DFT results

Calculations on S substituting for As (S_As) in cubic boron arsenide in No. 216 (q = +1) with r²SCAN yield a radial distance R of the 4 nearest B atoms from S of 2.03 angstrom and a force constant k of the S–B stretch (4 nearest B atoms) of 2.9 eV/Å².